formula & space group & system & theory & remark & formation energy [eV] \\
\hline
ordered In0.5Al0.5P0.75As0.25 & No. 38 & neutral As on the Al site (As_Al) (next to 4 P), 32-atom cell, from the pure elements & PBEsol & doubtful: it includes the strain energy of another functional's geometry & 2.3 \\